{"compound": "Sc3Au2Al2Zn2", "space_group": "Cm", "method": "r2SCAN meta-GGA", "DOS within ~0.2 eV of EF [states/eV per atom]": 0.481, "VRH shear modulus G [GPa]": 54.75, "Young's modulus (Voigt–Reuss–Hill average) [GPa]": 138.5, "Hill-averaged Poisson ratio": 0.265, "longitudinal sound speed in the polycrystalline material [km/s]": 4.831, "vt (polycrystal) [km/s]": 2.733}
{"compound": "Ba2Pt3CuSn4", "space_group": "P-4m2", "system": "[001] axis strained uniaxially by +3%", "method": "r2SCAN meta-GGA", "mean strain normal to the load axis [%]": -1.008}